Relaxed structures from a DFT study of these cases:
- the reaction C4H7O2* → C4H7O* + O* at a full inhibitor layer of butanoic acid (bound by nPrCOOH → C4H7O2* + ½ H2; 5.6 per nm²) on bare TiN(100)
- the reaction C4H7O2* → C3H7* + CO2 at a full inhibitor layer of butanoic acid (bound by nPrCOOH → C4H7O2* + ½ H2; 5.6 per nm²) on bare TiN(100)

They can include metastable forms and reference structures, such as a clean host or a free molecule. Learned potentials proposed many of the starting structures, and made any amorphous part.

A slab (C39H70N80O18Ti80), relaxed in r2SCAN+rVV10 with the first 80 atoms held:
287
Lattice="13.3585 0 0 0 13.3585 0 0 0 30" pbc="T T F"
N 0 0 6
N 6.679 0 6
Ti 4.676 0.668 6
Ti 11.355 0.668 6
N 2.672 1.336 6
N 9.351 1.336 6
Ti 0.668 2.004 6
Ti 7.347 2.004 6
N 5.343 2.672 6
N 12.023 2.672 6
Ti 3.34 3.34 6
Ti 10.019 3.34 6
N 1.336 4.008 6
N 8.015 4.008 6
Ti 6.011 4.676 6
Ti 12.691 4.676 6
N 4.008 5.343 6
N 10.687 5.343 6
Ti 2.004 6.011 6
Ti 8.683 6.011 6
N 0 6.679 6
N 6.679 6.679 6
Ti 4.676 7.347 6
Ti 11.355 7.347 6
N 2.672 8.015 6
N 9.351 8.015 6
Ti 0.668 8.683 6
Ti 7.347 8.683 6
N 5.343 9.351 6
N 12.023 9.351 6
Ti 3.34 10.019 6
Ti 10.019 10.019 6
N 1.336 10.687 6
N 8.015 10.687 6
Ti 6.011 11.355 6
Ti 12.691 11.355 6
N 4.008 12.023 6
N 10.687 12.023 6
Ti 2.004 12.691 6
Ti 8.683 12.691 6
Ti 0 0 8.112
Ti 6.679 0 8.112
N 4.676 0.668 8.112
N 11.355 0.668 8.112
Ti 2.672 1.336 8.112
Ti 9.351 1.336 8.112
N 0.668 2.004 8.112
N 7.347 2.004 8.112
Ti 5.343 2.672 8.112
Ti 12.023 2.672 8.112
N 3.34 3.34 8.112
N 10.019 3.34 8.112
Ti 1.336 4.008 8.112
Ti 8.015 4.008 8.112
N 6.011 4.676 8.112
N 12.691 4.676 8.112
Ti 4.008 5.343 8.112
Ti 10.687 5.343 8.112
N 2.004 6.011 8.112
N 8.683 6.011 8.112
Ti 0 6.679 8.112
Ti 6.679 6.679 8.112
N 4.676 7.347 8.112
N 11.355 7.347 8.112
Ti 2.672 8.015 8.112
Ti 9.351 8.015 8.112
N 0.668 8.683 8.112
N 7.347 8.683 8.112
Ti 5.343 9.351 8.112
Ti 12.023 9.351 8.112
N 3.34 10.019 8.112
N 10.019 10.019 8.112
Ti 1.336 10.687 8.112
Ti 8.015 10.687 8.112
N 6.011 11.355 8.112
N 12.691 11.355 8.112
Ti 4.008 12.023 8.112
Ti 10.687 12.023 8.112
N 2.004 12.691 8.112
N 8.683 12.691 8.112
N 13.356 0.005 10.238
Ti 4.671 0.664 10.226
Ti 11.331 0.658 10.23
Ti 0.676 2.024 10.233
Ti 7.345 1.99 10.226
Ti 3.345 3.339 10.216
Ti 10.022 3.338 10.22
Ti 6.015 4.674 10.235
Ti 12.696 4.683 10.219
Ti 2.005 6.012 10.219
Ti 8.684 6.005 10.229
Ti 4.688 7.34 10.225
Ti 11.346 7.352 10.226
N 2.675 8.016 10.244
Ti 0.669 8.694 10.217
Ti 7.35 8.678 10.23
Ti 3.339 10.02 10.208
Ti 10.023 10.037 10.24
Ti 6.001 11.352 10.23
Ti 12.657 11.35 10.23
N 10.686 12.024 10.24
Ti 2.015 12.691 10.219
Ti 8.706 12.68 10.233
N 2.671 1.339 10.259
N 9.345 1.336 10.258
N 5.347 2.669 10.254
N 12.026 2.67 10.254
N 1.34 4.014 10.252
N 8.014 4.001 10.255
N 4.012 5.343 10.253
N 10.69 5.343 10.259
N -0.001 6.688 10.252
N 6.685 6.675 10.267
N 9.35 8.019 10.262
N 5.344 9.346 10.258
N 12.019 9.349 10.259
N 1.326 10.695 10.252
N 8.012 10.685 10.256
N 4.005 12.022 10.256
N 6.681 13.348 10.266
Ti 13.357 0.016 12.22
N 3.344 3.341 12.243
N 10.025 3.338 12.247
N 3.329 10.023 12.243
N 4.683 0.631 12.291
N 11.358 0.682 12.341
N 7.318 1.979 12.292
N 12.724 4.694 12.28
N 1.996 6.048 12.28
N 8.702 5.979 12.297
N 4.693 7.318 12.295
N 11.334 7.328 12.281
Ti 2.67 8.027 12.346
N 0.696 8.703 12.289
N 7.332 8.698 12.298
Ti 1.334 10.685 12.349
N 5.97 11.333 12.292
N 12.682 11.368 12.35
N 1.982 12.726 12.284
N 8.699 12.701 12.291
Ti 9.341 1.347 12.366
Ti 2.679 1.356 12.378
N 0.675 2.006 12.369
Ti 5.352 2.663 12.36
Ti 12.034 2.674 12.358
Ti 1.338 4.023 12.362
Ti 8.006 3.999 12.366
N 6.013 4.667 12.366
Ti 4.014 5.344 12.358
Ti 10.698 5.325 12.372
Ti 0.015 6.699 12.359
Ti 6.696 6.671 12.394
Ti 9.347 8.007 12.376
Ti 5.328 9.342 12.369
Ti 12.023 9.351 12.368
N 10.018 10.027 12.376
Ti 8.017 10.682 12.357
Ti 3.977 12.01 12.373
Ti 6.661 13.329 12.381
Ti 10.7 12.029 12.578
O 2.966 8.154 14.347
O 12.191 8.956 14.335
O 7.76 10.923 14.35
O 3.083 1.484 14.408
O 9.163 1.719 14.377
O 5.125 2.413 14.383
O 11.972 3.01 14.369
O 8.173 3.733 14.377
O 1.648 4.212 14.374
O 10.973 5.019 14.415
O 3.678 5.178 14.364
O 7.1 6.778 14.445
O 13.227 6.973 14.394
O 9.092 7.813 14.363
O 4.99 9.132 14.401
O 1.541 10.956 14.369
O 3.57 11.914 14.422
O 6.763 12.933 14.408
C 10.689 12.304 14.706
H 9.731 12.821 14.848
C 11.662 4.092 14.942
C 2.684 4.661 14.947
C 12.638 7.949 14.947
C 4.014 8.538 14.945
C 2.439 11.648 14.93
C 7.16 11.855 14.949
H 11.452 13.075 14.907
C 4.194 1.778 14.951
C 8.721 2.749 14.957
C 8.182 7.164 14.967
H 10.14 10.352 15.451
H 11.821 10.745 15.638
C 10.822 11.171 15.708
H 2.081 13.339 16.067
H 12.972 5.08 16.194
H 4.288 0.206 16.282
C 12.201 4.313 16.331
H 9.362 6.094 16.272
H 13.328 12.138 16.274
C 2.107 12.261 16.266
H 6.528 1.145 16.356
C 4.412 1.289 16.36
H 0.266 2.722 16.385
C 8.899 2.86 16.448
C 2.739 4.544 16.445
C 8.527 6.8 16.387
C 12.414 7.899 16.434
C 4.077 8.259 16.421
C 6.889 11.663 16.416
H 4.805 4.04 16.527
H 6.67 9.537 16.484
H 10.239 1.199 16.624
H 9.624 3.668 16.599
H 11.667 7.113 16.597
H 3.373 7.454 16.635
H 5.82 11.859 16.562
H 2.31 3.573 16.708
H 7.004 5.334 16.718
H 5.087 7.921 16.659
H 8.315 10.087 16.655
H 4.499 5.715 16.808
H 0.791 6.707 16.78
H 11.968 8.842 16.752
H 7.966 3.238 16.87
H 11.424 4.779 16.949
H 2.043 5.285 16.856
H 8.96 7.689 16.858
C 0.802 11.831 16.911
H 2.952 12.109 16.942
H 8.594 0.825 17.028
H 3.579 1.635 16.984
C 5.757 1.58 16.995
H 12.062 2.276 17.018
H 5.949 2.653 17.016
C 12.797 3.085 17.002
C 4.123 4.72 17.038
H 2.743 9.844 16.963
C 7.289 10.302 16.96
H 0.743 10.739 16.969
H 7.405 12.465 16.954
C 9.362 1.594 17.142
H 1.03 8.4 17.118
H 4.44 10.273 17.081
C 10.571 11.619 17.148
C 7.443 6.184 17.248
C 0.314 7.58 17.23
C 3.721 9.472 17.274
H 9.557 12.002 17.276
H 6.633 6.904 17.395
H 11.253 12.428 17.427
H 10.71 10.799 17.864
H 0.682 0.18 18.239
C 0.666 12.446 18.297
C 5.828 1.02 18.41
C 13.266 3.394 18.418
H 0.648 4.197 18.427
H 5.582 13.314 18.431
C 4.126 4.483 18.539
H 8.801 5.027 18.486
C 7.174 10.246 18.477
C 9.662 1.824 18.615
C 8.003 5.765 18.602
H 10.466 2.553 18.743
C 0.013 7.332 18.7
H 6.826 1.135 18.838
H 3.712 3.501 18.788
H 12.636 6.531 18.817
C 3.688 9.117 18.753
H 6.169 10.513 18.815
H 13.092 12.153 18.78
H 0.358 2.52 18.892
H 7.397 9.247 18.859
H 7.873 10.945 18.944
H 1.492 12.138 18.946
H 12.434 3.717 19.049
H 5.135 4.53 18.951
H 2.908 8.379 18.955
H 9.971 0.899 19.106
H 5.124 1.532 19.07
H 8.788 2.212 19.146
H 3.519 5.231 19.058
H 8.427 6.623 19.132
H 4.641 8.69 19.076
H 7.237 5.325 19.243
H 12.963 8.227 19.176
H 0.909 7.04 19.253
H 3.486 9.994 19.372
